First-principles data

| Formula | Symmetry | System | Theory | Remark | Result |
|---|---|---|---|---|---|
| ordered W0.5Mo0.5Si2(1 1 0) surface | C2/m, No. 12 | thickness t = 11.8 Å | DFT (PBEsol) | - | average nearest-neighbor distance ⟨d_NN⟩ 2.554 Å; film thickness (nucleus to nucleus) 10.62 Å; shortest interatomic contact 2.516 Å |
| orthorhombic InS(0 0 1) surface | - | thickness t = 5.9 Å | DFT (PBEsol) | - | average nearest-neighbor distance ⟨d_NN⟩ 2.430 Å; film thickness (nucleus to nucleus) 4.135 Å; shortest interatomic contact 2.356 Å |
| Ni4Pd(1 0 0) surface | C2/m, No. 12 | thickness t = 10.8 Å | DFT (PBEsol) | - | average nearest-neighbor distance ⟨d_NN⟩ 2.408 Å; film thickness (nucleus to nucleus) 9.631 Å; shortest interatomic contact 2.332 Å |
| alpha-V2O5(0 1 0) surface | - | thickness t = 5.8 Å | DFT (PBEsol) | - | average nearest-neighbor distance ⟨d_NN⟩ 1.695 Å; film thickness (nucleus to nucleus) 4.383 Å; shortest interatomic contact 1.591 Å |
| Sn2Ni3Sb2(0 0 1) surface | C2/m, No. 12 | thickness t = 10.2 Å | DFT (PBEsol) | - | average nearest-neighbor distance ⟨d_NN⟩ 2.542 Å; film thickness (nucleus to nucleus) 8.324 Å; shortest interatomic contact 2.446 Å |
| PbMgO2 | P4mm, No. 99 | atomically thin sheet, 4L | rev-vdW-DF2 | - | average nearest-neighbor distance ⟨d_NN⟩ 2.098 Å; vertical height h between the lowest and highest atoms 15.42 Å; average interlayer distance d 4.611 Å |
| NbHf2N3(0 0 1) surface | Cmcm, No. 63 | thickness t = 8.9 Å | DFT (PBEsol) | - | average nearest-neighbor distance ⟨d_NN⟩ 2.170 Å; film thickness (nucleus to nucleus) 7.098 Å; shortest interatomic contact 2.106 Å |
| Cu2SrGe2(1 0 0) surface | I4/mmm, No. 139 | thickness t = 8.4 Å | DFT (PBEsol) | - | average nearest-neighbor distance ⟨d_NN⟩ 2.560 Å; film thickness (nucleus to nucleus) 6.728 Å; shortest interatomic contact 2.404 Å |
| NiPO3 | C2/m | sheet, 1 layer | rev-vdW-DF2 | not the ground state | average nearest-neighbor distance ⟨d_NN⟩ 1.678 Å; vertical height h between the lowest and highest atoms 2.678 Å; cell length a 4.860 Å |
| CSi3(11-20) surface | R3m, No. 160 | thickness t = 8.3 Å | DFT (PBEsol) | - | average nearest-neighbor distance ⟨d_NN⟩ 2.000 Å; film thickness (nucleus to nucleus) 8.001 Å; shortest interatomic contact 1.829 Å |
| hexagonal close-packed Zr(11-20) surface | - | thickness t = 6.4 Å | r2SCAN meta-GGA | doubtful: the cell's symmetry or starting geometry may have kept it from a lower structure | average nearest-neighbor distance ⟨d_NN⟩ 2.994 Å; film thickness (nucleus to nucleus) 4.586 Å; shortest interatomic contact 2.970 Å |
| ordered Sn0.75Si0.25SSe | - | atomically thin sheet | DFT (PBE) | - | average nearest-neighbor distance ⟨d_NN⟩ 2.515 Å; vertical height h between the lowest and highest atoms 3.097 Å; cell length a 7.393 Å; average distance between Si and its 6 nearest neighbours 2.456 Å; average distance between Sn and its 6 nearest neighbours 2.660 Å |
| Ru2GeSi | P21 | (100) surface, 4.8 Å film | DFT (PBEsol) | - | average nearest-neighbor distance ⟨d_NN⟩ 2.415 Å; film thickness (nucleus to nucleus) 3.281 Å; shortest interatomic contact 2.360 Å |
| PtCo2Fe(0 1 0) surface | C2/m, No. 12 | thickness t = 3.9 Å | DFT-LDA | - | average nearest-neighbor distance ⟨d_NN⟩ 2.351 Å; film thickness (nucleus to nucleus) 2.651 Å; shortest interatomic contact 2.219 Å |
| TiPtSi2 | Pmc21 | (010) surface, 18.7 Å film | DFT (PBE) | - | average nearest-neighbor distance ⟨d_NN⟩ 2.424 Å; film thickness (nucleus to nucleus) 18.16 Å; shortest interatomic contact 2.364 Å |
| WTa(0 1 0) surface | Cmmm, No. 65 | thickness t = 9.3 Å | DFT (PBE) | - | average nearest-neighbor distance ⟨d_NN⟩ 2.745 Å; film thickness (nucleus to nucleus) 6.971 Å; shortest interatomic contact 2.697 Å |
| LiTaO3 | Cmcm | (100) surface, 13.2 Å film | DFT (PBEsol) | - | average nearest-neighbor distance ⟨d_NN⟩ 1.893 Å; film thickness (nucleus to nucleus) 12.59 Å; shortest interatomic contact 1.794 Å |
| Nb2SC(0 1 0) surface | Imm2, No. 44 | thickness t = 7.9 Å | DFT (PBE) | - | average nearest-neighbor distance ⟨d_NN⟩ 2.262 Å; film thickness (nucleus to nucleus) 6.503 Å; shortest interatomic contact 2.099 Å |
| BiTlSe2(11-20) surface | R-3m, No. 166 | thickness t = 6.5 Å | DFT (PBE) | - | average nearest-neighbor distance ⟨d_NN⟩ 2.994 Å; film thickness (nucleus to nucleus) 4.463 Å; shortest interatomic contact 2.870 Å |
| Sc2InN3(11-20) surface | P3m1, No. 156 | thickness t = 6.9 Å | DFT-LDA | - | average nearest-neighbor distance ⟨d_NN⟩ 2.022 Å; film thickness (nucleus to nucleus) 5.216 Å; shortest interatomic contact 1.967 Å |
| CuO(1 0 1) surface | P4_2/mmc, No. 131 | thickness t = 10.3 Å | DFT (PBE) | - | average nearest-neighbor distance ⟨d_NN⟩ 1.901 Å; film thickness (nucleus to nucleus) 8.743 Å; shortest interatomic contact 1.845 Å |
| Ga3As2Sb(11-20) surface | P3m1, No. 156 | thickness t = 4.1 Å | DFT (PBEsol) | - | average nearest-neighbor distance ⟨d_NN⟩ 2.451 Å; film thickness (nucleus to nucleus) 2.940 Å; shortest interatomic contact 2.415 Å |
| In2SeS | R3m | sheet, 3 layers | r2SCAN+D3(BJ) | - | average nearest-neighbor distance ⟨d_NN⟩ 2.583 Å; vertical height h between the lowest and highest atoms 21.80 Å; average interlayer distance d 8.290 Å |
| Sb3In2GaSe6Te3 | - | atomically thin sheet | DFT (PBEsol) | - | average nearest-neighbor distance ⟨d_NN⟩ 2.774 Å; vertical height h between the lowest and highest atoms 6.640 Å; cell length a 6.931 Å; average distance between Ga and its 6 nearest neighbours 2.697 Å; average distance between In and its 6 nearest neighbours 2.800 Å |